DFT results

Formula  Space group  Functional  Remark  Result
BeGa2SnP4(211) surface  I-42m  r2SCAN  -  surface energy γ 1.1 J m-2
CoAl(110) on Sr-ended SrZrO3(101) (orthorhombic perovskite structure)  -  r2SCAN+rVV10  -  interface distance d_int 2.36 Å
cubic CaF2 (110)/monoclinic HfSe3 (001) heterointerface  -  r2SCAN+rVV10 with HSE06 band edges  -  valence-band offset (CaF2 minus HfSe3) -3.13 eV; conduction-band offset (CaF2 minus HfSe3) 5.54 eV
Y3CoNi2Al3  P-62m  r2SCAN  -  net spin moment 0.0 μ_B/atom
Fm-3m LiI(110) on C2/m BaBiO3(10-1)  -  r2SCAN+rVV10 with HSE06 band edges  -  valence-band offset (LiI minus BaBiO3) -0.913 eV; conduction-band offset (LiI minus BaBiO3) 3.46 eV
Mg2IrB2  P4/mbm  PBEsol  -  incompressibility 154 GPa
orthorhombic AlGaN2 (010) [wurtzite (10-10)] covered by hexagonal Ti3AlC2 (0001), fit 4  -  r2SCAN+rVV10 with HSE06 band edges  this method failed a lab check: a barrier's change between two metals on one substrate  φ_Bn 1.70 eV; φ_Bp 2.69 eV
cubic BaSnO3 (100) grown on monoclinic V2Se9 (110)  -  r2SCAN+rVV10  -  separation work 0.710 J m-2; minimum interfacial distance 1.68 Å; interface dipole potential -0.447 eV
hexagonal Ti (10-10) grown on cubic TlBr (110)  -  r2SCAN+rVV10  -  minimum interfacial distance 2.58 Å; interface dipole potential -0.404 eV
trigonal CaO2H2 (0001)/cubic Mg3NF3 (100) heterointerface  -  r2SCAN+rVV10 with HSE06 band edges  -  valence-band offset (CaO2H2 minus Mg3NF3) -2.24 eV; conduction-band offset (CaO2H2 minus Mg3NF3) -1.58 eV
hexagonal Ba4Ta2O9 (10-10) grown on cubic BeS (110)  -  r2SCAN+rVV10  -  separation work 0.155 J m-2; minimum interfacial distance 3.07 Å; interface dipole potential -0.150 eV
ZnCdSe (Zn fraction 0.25)/Zn0.25Mg0.75Se0.75Te0.25 heterostructure, pseudomorphic on InP(001)  -  HSE06+SOC  -  conduction-band offset (Zn0.25Mg0.75Se0.75Te0.25 minus Zn0.25Cd0.75Se) 0.991 eV; valence-band offset (Zn0.25Cd0.75Se minus Zn0.25Mg0.75Se0.75Te0.25) 0.112 eV; calculated band gap E_g of Zn0.25Cd0.75Se 1.51 eV; calculated band gap E_g of Zn0.25Mg0.75Se0.75Te0.25 2.61 eV